## B3 Cd1 O6 Rb1 (space group C2/c, monoclinic)
r2SCAN+SOC results
magnitude of the valence-band spin splitting: 0.00 meV
valence-band spin-splitting coefficient α: 0.00 eV Å
energy separation of the spin-split conduction bands: 0.00 meV
k-linear conduction-band spin-splitting coefficient: 0.00 eV Å

## Ba1 O4 W1 (space group P2_1/c, monoclinic)
r2SCAN+SOC results
magnitude of the valence-band spin splitting: 0.00 meV
valence-band spin-splitting coefficient α: 0.00 eV Å
energy separation of the spin-split conduction bands: 0.00 meV
k-linear conduction-band spin-splitting coefficient: 0.00 eV Å

## Ba3 Li1 O6 Sb1 (space group R-3c, rhombohedral)
r2SCAN+SOC results
magnitude of the valence-band spin splitting: 0.00 meV
valence-band spin-splitting coefficient α: 0.00 eV Å
energy separation of the spin-split conduction bands: 0.00 meV
k-linear conduction-band spin-splitting coefficient: 0.00 eV Å

## CsTlHgBr6 (space group P312)
r2SCAN+SOC results
magnitude of the valence-band spin splitting: 34 meV
energy separation of the spin-split conduction bands: 0.00 meV

## C14H12O4 (space group P-1, triclinic)
r2SCAN+SOC results
magnitude of the valence-band spin splitting: 0.00 meV
valence-band spin-splitting coefficient α: 0.00 eV Å
energy separation of the spin-split conduction bands: 0.00 meV
k-linear conduction-band spin-splitting coefficient: 0.00 eV Å

## Br4 K1 Rh1 (space group C2/c, monoclinic)
r2SCAN+SOC results
magnitude of the valence-band spin splitting: 0.00 meV
valence-band spin-splitting coefficient α: 0.00 eV Å
energy separation of the spin-split conduction bands: 0.00 meV
k-linear conduction-band spin-splitting coefficient: 0.00 eV Å

## KSn(SO4)F (space group P-1)
r2SCAN+SOC results
magnitude of the valence-band spin splitting: 0.00 meV
valence-band spin-splitting coefficient α: 0.00 eV Å
energy separation of the spin-split conduction bands: 0.00 meV
k-linear conduction-band spin-splitting coefficient: 0.00 eV Å

## C1 N1 Rb1 S1 (space group Pnma, orthorhombic)
r2SCAN+SOC results
magnitude of the valence-band spin splitting: 0.00 meV
valence-band spin-splitting coefficient α: 0.00 eV Å
energy separation of the spin-split conduction bands: 0.00 meV
k-linear conduction-band spin-splitting coefficient: 0.00 eV Å

## Cs2 O7 Sb2 Sc2 (space group P-3m1, trigonal)
r2SCAN+SOC results
magnitude of the valence-band spin splitting: 0.00 meV
valence-band spin-splitting coefficient α: 0.00 eV Å
energy separation of the spin-split conduction bands: 0.00 meV
k-linear conduction-band spin-splitting coefficient: 0.00 eV Å

## Ag1 Cd3 P1 S6 (space group Cc, monoclinic)
r2SCAN+SOC results
magnitude of the valence-band spin splitting: 0.00 meV
valence-band spin-splitting coefficient α: 0.08 eV Å
energy separation of the spin-split conduction bands: 0.00 meV

## Bi2GeO5 (space group C2/c)
r2SCAN+SOC results
magnitude of the valence-band spin splitting: 0.00 meV
valence-band spin-splitting coefficient α: 0.00 eV Å
energy separation of the spin-split conduction bands: 0.00 meV
k-linear conduction-band spin-splitting coefficient: 0.00 eV Å

## Cl1 Mg1 S2 Sb1 (space group C2/m, monoclinic)
r2SCAN+SOC results
magnitude of the valence-band spin splitting: 0.00 meV
valence-band spin-splitting coefficient α: 0.00 eV Å
energy separation of the spin-split conduction bands: 0.00 meV
k-linear conduction-band spin-splitting coefficient: 0.00 eV Å

## Ba2AgAs (space group Fm-3m)
r2SCAN+SOC results
magnitude of the valence-band spin splitting: 0.00 meV
valence-band spin-splitting coefficient α: 0.00 eV Å
energy separation of the spin-split conduction bands: 0.00 meV
k-linear conduction-band spin-splitting coefficient: 0.00 eV Å

## Bi1 O3 Sr1 (space group C2/m, monoclinic)
r2SCAN+SOC results
magnitude of the valence-band spin splitting: 0.00 meV
valence-band spin-splitting coefficient α: 0.00 eV Å
energy separation of the spin-split conduction bands: 0.00 meV
k-linear conduction-band spin-splitting coefficient: 0.00 eV Å

## ZnTiF6·6H2O (space group R-3, rhombohedral)
r2SCAN+SOC results
magnitude of the valence-band spin splitting: 0.00 meV
valence-band spin-splitting coefficient α: 0.00 eV Å
energy separation of the spin-split conduction bands: 0.00 meV
k-linear conduction-band spin-splitting coefficient: 0.00 eV Å

## Ba2 F2 Ge1 Te2 (space group P-4m2, tetragonal)
r2SCAN+SOC results
magnitude of the valence-band spin splitting: 290 meV
energy separation of the spin-split conduction bands: 0.00 meV
k-linear conduction-band spin-splitting coefficient: 0.08 eV Å